Compound & Case & Method & Remark & ¹⁷O QCC (C_Q) [MHz] \\
\hline
amorphous InGaZnO4 & O atom (bonded to 2 In, 1 Ga and 1 Zn; 3.11 Å from the defect) at an O vacancy (charge 0; the missing O was bonded to 3 In and 1 Ga; nearest metals Ga at 1.8 Å, In at 2.0 Å, In at 2.3 Å, In at 2.6 Å and Ga at 3.6 Å) & LAK on r2SCAN geometries & such values missed their lab check; a learned potential made the glass; it may ionize in a larger cell & -0.92 \\